First-principles data

Co (0001) on top of LaGaO3 (100); r²SCAN+rVV10; spacing: 1.30 Å
AlP (001)–Pt3Pb interface; r²SCAN with HSE06 band edges (remark: this method failed its lab check); electron barrier: 0.74 eV; hole barrier: 1.52 eV
Pt (001) on top of ZrSiO4 (101); r²SCAN+rVV10 with HSE06 band edges; electron barrier: 3.55 eV
Bi (0001) on top of MgWO4 (010); r²SCAN+rVV10; spacing: 2.86 Å
AlInAs2 (112) [zincblende (110)]/AlAs (110) interface; r²SCAN+rVV10; work of separation: 1.81 J/m²; shortest distance across: 2.44 Å; interface dipole: -0.08 eV
I4/mcm Fe2B(101) on Pna21 MgSiN2(100); r²SCAN+rVV10 (remark: this method failed a lab check: work of separation); work of separation: 2.22 J/m²
GaP (110)–Ta interface; DFT (r2SCAN); interface energy: -0.18 J/m²
InxAl1−xSb (x = 0.75)–InxGa1−xSb (x = 0.75) heterointerface, coherently strained to (001)-oriented In0.75Ga0.25Sb; HSE06+SOC; electron barrier from the first layer into the second: -0.354 eV; hole barrier from the first layer into the second: -0.102 eV; calculated first layer's gap: 0.533 eV; calculated second layer's gap: 0.077 eV
Ge (110)–Pt2Si interface; DFT (r2SCAN); interface energy: 0.67 J/m²
Y0.8B0.2O1.5/4H-SiC gate stack; r²SCAN with hybrid band edges (remark: a learned potential made the glass); hole barrier: 2.502 eV
interfacial Ga occupying the Si site in the C54-TiSi2(311)/Si(111) contact, 0.43×10¹⁴ per cm²; DFT (r2SCAN) (remark: an idealized interface; this method failed its lab check); shift of the electron barrier (doped less clean): 0.05 eV
Rh (111) on top of CaMoO4 (112); r²SCAN+rVV10; spacing: 1.54 Å